Formula	Space group	System	measured	Method	Calculated E_gap [eV]
ordered Sn0.25Si0.75O2	C2	P = 10 GPa	-	HSE06	5.03
TiMg4SiO8	F-43m	-	-	r2SCAN	5.20
GeSiN2O	P2_1	-1.5% biaxial strain parallel to (010)	-	HSE06@PBE	5.49
Sn3VS7Se	P3m1	+2% biaxial strain parallel to (0001)	-	LDA	0.00
TaNb2N3	P2/m	-	-	r2SCAN	0.00
PtZrS2Se2	-	isolated sheet, uniaxial strain εyy = +1.5%, y in-plane and ⊥ shortest lattice vector	-	HSE06@PBE	1.21
h-scandium mononitride	-	from an initial WZ structure	ScN (Fm-3m): band gap = 0.9 eV	GW (G0W0 from PBE)	1.43
InGa2YN4	P2/m	-	-	GW (G0W0 from PBE)	0.63